| compound | symmetry | case | functional | remark | defect formation energy with E$_F$ halfway between the VBM and CBM [eV] |
|---|---|---|---|---|---|
| MgSeO$_4$ | Cmcm, orthorhombic | S$_\text{O}$ center, site 8f at 0 0.24 0.04, in equilibrium with the phases into which the crystal would decompose | r2SCAN with HSE06 band edges | - | 6.38 |
| wolframite-type MgMoO$_4$ | P2/c, monoclinic | Mg$_\text{i}$ center, in the growth that favours it most | r2SCAN with HSE06 band edges | further charges may be stable | -0.78 |
| LaY$_3$O$_6$ | C2, monoclinic | Mg$_\text{Y}$ center, site 4c at 0.24 0.28 0.74, in the growth that favours it most | r2SCAN with HSE06 band edges | - | 0.98 |
| LiMg$_2$RuH$_7$ | P6$_3$/mmc, hexagonal | Mg$_\text{Ru}$ center, in equilibrium with the phases into which the crystal would decompose | r2SCAN with HSE06 band edges | - | 1.96 |
| BaZnAsF | P4/nmm, tetragonal | La$_\text{Ba}$ center, in the growth that favours it most | r2SCAN with HSE06 band edges | - | -0.29 |
| Ca$_2$BiO$_2$(AsO$_4$) | Cmc2$_1$, orthorhombic | Si$_\text{As}$ center, in the growth that favours it most | r2SCAN with HSE06 band edges | further charges may be stable | -0.23 |
| Ba$_2$CaTe$_3$ | P$\bar{3}$m1, trigonal | La$_\text{Ca}$ center, in the growth that favours it most | r2SCAN+rVV10 with HSE06 band edges | - | -0.77 |
| β-GaS | P63/mmc | S vacancy, in the growth that favours it most | r2SCAN+rVV10 with HSE06 band edges | - | 1.60 |
| ordered ZnSe$_{0.875}$S$_{0.125}$ | F$\bar{4}$3m, cubic | Va$_\text{S}$ center, in the growth that favours it most | r2SCAN with HSE06 band edges | - | 1.76 |
| TiS$_2$ | R$\bar{3}$m, rhombohedral | F$_\text{S}$ center, in the growth that favours it most | r2SCAN+rVV10 with HSE06 band edges | - | 0.50 |
| SnZnCuAgTe₄ | I-4 | substitutional terbium on the silver site, at the chemical potential limit most favorable to the defect | r2SCAN+rVV10 with HSE06 band edges | further charges may be stable | 2.60 |
| O-form P$_2$O$_5$ | - | Li$_\text{i}$ center, in the growth that favours it most | r2SCAN with HSE06 band edges | further charges may be stable | 0.75 |
| Cs$_2$PtC$_2$ | P$\bar{3}$m1, trigonal | Va$_\text{Cs}$ center, in the growth that favours it most | r2SCAN with HSE06 band edges | - | 1.17 |
| K$_3$Na$_2$SnP$_3$ | Cmce, orthorhombic | Al$_\text{Sn}$ center, in the growth that favours it most | r2SCAN+rVV10 with HSE06 band edges | further charges may be stable | 0.50 |
| BaCl$_2$·H$_2$O | Pnma, orthorhombic | F$_\text{O}$ center, in the growth that favours it most | r2SCAN with HSE06 band edges | - | 2.00 |
| Pr$_2$(HPO$_3$)$_3$·H$_2$O | P2$_1$/c, monoclinic | N$_\text{O}$ center, site 4e at 0.34 0.12 0.8, in equilibrium with the phases into which the crystal would decompose | r2SCAN with HSE06 band edges | - | 2.94 |